DFT results

ordered Ba0.2Ca0.8Pd in P4/mmm, No. 123 by r²SCAN → principal component of the electric field gradient at the barium site -11.2 ×10²¹ V/m², asymmetry parameter of the electric field gradient at Ba 0.00, magnitude of e²qQ/h at the Ba site 63.7 MHz, maximum barium nuclear quadrupole resonance (NQR) frequency 31.9 MHz
C10H7Br2NO2 in P-1, No. 2 by r²SCAN+rVV10 → carbon 2p occupation number per atom 2.6, centroid of the occupied C 2p PDOS (E_VBM = 0) -5.25 eV, hydrogen 1s occupation number per atom 0.6, centroid of the occupied H 1s PDOS (E_VBM = 0) -6.22 eV, oxygen 2p occupation number per atom 4.4, centroid of the occupied O 2p PDOS (E_VBM = 0) -4.08 eV
manganese iron arsenide (MnFeAs) in P-62m, No. 189 by r²SCAN → shortest Fe–As distance 2.41 Å, shortest Mn–As distance 2.55 Å
YRh6In5 intermetallic in Cmmm, No. 65 by r²SCAN → ε_2^inter(3 eV) 12, ε_2^inter(5 eV) 8.8
ScAsSe in Pnma by r²SCAN → V/N 19.8 Å³/atom
barium calcium palladium silicide (BaCaPdSi3) in Fmmm, No. 69 by r²SCAN (remark: metallic, and in good metals electrons carry most of the heat) → K/μ 1.91, P-wave velocity V_P 5.16 km s⁻¹, S-wave velocity V_S 2.87 km s⁻¹, v_m 3.19 km s⁻¹, Debye characteristic temperature 331 K, amorphous limit of the lattice thermal conductivity 0.74 W/m·K
LaNi4Ga intermetallic in Cmmm, No. 65 by r²SCAN → stiffness matrix element C44 43.1 GPa, stiffness matrix element C55 87.8 GPa, stiffness matrix element C66 45.2 GPa
La4RuGa3 in Pmm2 by r²SCAN → net magnetic moment μ 0.06 μ_B/atom
rubidium lead zinc oxide (Rb2PbZnO4) in I-4, No. 82 by r²SCAN → average atomic basin volume of rubidium from Bader analysis 24.6 Å3, average atomic basin volume of lead from Bader analysis 18.6 Å3, average atomic basin volume of zinc from Bader analysis 11.6 Å3, average atomic basin volume of oxygen from Bader analysis 16.9 Å3
strontium nickel zinc antimonide (Sr2Ni4ZnSb3) in P-4m2, No. 115 by r²SCAN → R(450 nm) 34 %, R(550 nm) 47 %, R(633 nm) 57 %, R(650 nm) 57 %
rhodium titanium germanide (Rh2TiGe) in I4/mmm, No. 139 by r²SCAN → stiffness matrix element C11 294 GPa, stiffness matrix element C12 210 GPa, stiffness matrix element C13 162 GPa, stiffness matrix element C33 346 GPa, stiffness matrix element C44 65.4 GPa, stiffness matrix element C66 171 GPa
barium rhodium silicide (BaRh2Si) in Pmmn, No. 59 by r²SCAN → shortest Rh–Si distance 2.43 Å, shortest Ba–Rh distance 3.11 Å
cesium sodium cadmium oxide (CsNaCd3O4) in Cm, No. 8 by r²SCAN → V/N 17.5 Å³/atom
YPd2Zn intermetallic in P63/mmc, No. 194 by r²SCAN → principal component of the electric field gradient at the zinc site 6.41 ×10²¹ V/m², asymmetry parameter of the electric field gradient at Zn 0.00, magnitude of e²qQ/h at the Zn site 18.9 MHz, maximum zinc nuclear quadrupole resonance (NQR) frequency 5.68 MHz
silver palladium fluoride (AgPdF4) in I4/mcm, No. 140 by r²SCAN → shortest Pd–F distance 1.95 Å, shortest Ag–F distance 2.44 Å
GdHI2 in P63/mmc by r²SCAN+rVV10 shifted to the HSE06 gap → refractive index extrapolated to infinite wavelength 2.24, optical dielectric constant 5.02, real refractive index (589 nm) 2.32, zero-frequency electronic birefringence Δn(0) 0.016, birefringence at 589 nm 0.024, Abbe coefficient 21
Sc5Al4 intermetallic in C2/m, No. 12 by r²SCAN → d_NN(Al–Al) 2.57 Å, shortest Sc–Al distance 2.85 Å
Na4CeHo3S8 in R-3m by r²SCAN → effective mass of conduction electrons within the a–b plane 0.62 m_0, effective mass of electrons along the crystallographic c axis 0.85 m_0
MgHf2C in P63/mmc by r²SCAN (remark: metallic, and in good metals electrons carry most of the heat) → electronic thermal conductivity from the Wiedemann–Franz law at room temperature 37 W/m·K, K/μ 1.98, P-wave velocity V_P 4.44 km s⁻¹, S-wave velocity V_S 2.44 km s⁻¹, v_m 2.72 km s⁻¹, Debye characteristic temperature 308 K, amorphous limit of the lattice thermal conductivity 0.75 W/m·K
Ce2VO2Se2 in C2/m, No. 12 by r²SCAN shifted to the HSE06 gap → index of refraction for b-polarized light (589 nm) 2.81, index of refraction at 589 nm for light polarized 14° from the c-axis 2.85, n (λ = 589 nm, E at 18° to a) 3.09
SrAgGa2Si in Imm2 by r²SCAN → DOS at E_F 0.22 per eV per atom
cesium yttrium telluride (CsYTe2) in R-3m, No. 166 by r²SCAN+rVV10 → stiffness matrix element C11 54.6 GPa, stiffness matrix element C12 15.4 GPa, stiffness matrix element C13 20.4 GPa, stiffness matrix element C33 58.8 GPa, stiffness matrix element C44 21.7 GPa, stiffness matrix element C14 9.5 GPa
BaSrAu in I4mm by r²SCAN+rVV10 → C_abs/V of a small sphere in water (400–700 nm) 45 μm²/μm³, C_abs/V of a small sphere in water (700–1350 nm) 6.8 μm²/μm³
Ca2Cd2As3 in C2/m by r²SCAN → electron density-of-states effective mass 0.34 m_0, effective density of states in the conduction band at room temperature 4.9e+18 per cm³, energy difference between the first and second conduction bands 0.51 eV, effective mass of a hole (m*_h) 0.35 m_0, valence-band density-of-states effective mass 0.91 m_0, effective density of states for holes at room temperature 2.2e+19 per cm³